DFT results

crystal & space group & method & remark & magnetic moment [μB/atom] \\
\hline
RhZnF$_6$ & R$\bar{3}$ & r²SCAN & the magnetic order is undecided & 0.1 \\
half-Heusler SnAuMg & F$\bar{4}$3m & GGA-PBE & - & 0.0 \\
Ni$_{16}$W$_6$Si$_7$ & Fm$\bar{3}$m & r²SCAN & - & 0.0 \\
VBaCl$_3$ & P2$_1$/m & r²SCAN+U & - & 0.0 \\
RbAg2NbS4 & Ama2 & r²SCAN+rVV10 & - & 0.0 \\
Sn$_2$Ir$_2$Mg & P$\bar{3}$m1 & r²SCAN & - & 0.0 \\
CrGd$_2$S$_4$ & I$\bar{4}$2d & GGA-PBE & - & 1.4 \\
V$_2$BeO$_4$ & P2$_1$/c & r²SCAN+U & - & 0.6 \\
Lu2MnPt2 & Cmce & r²SCAN & - & 0.0 \\
V$_3$B & Cmcm & GGA-PBE & - & 0.0 \\
MnCoNiLi$_3$O$_6$ & C2 & r²SCAN+U & - & 0.0 \\
Ni4BeAs & Pmc21 & r²SCAN & - & 0.0 \\
Rh$_3$VRb$_2$As$_4$ & Cmme & GGA-PBEsol & the magnetic order is undecided & 0.0 \\
Cd$_4$CsP$_3$ & P4/mmm & r²SCAN & - & 0.0 \\
Cu$_2$AgLiO$_4$ & C2/m & r²SCAN+rVV10 & - & 0.0 \\
ordered TlMg$_{0.5}$Cd$_{0.5}$F$_3$ & P4/mmm & HSE & - & 0.0 \\